compound & space group & functional & remark & excess enthalpy over a mechanical mixture of P4/nmm CoPtSi and P4/nmm IrPtSi [meV/atom] \\
\hline
Pt$_2$IrCoSi$_2$ & P-4m2 & DFT (LDA) & doubtful: it includes the strain energy of another functional's geometry & -8.691 \\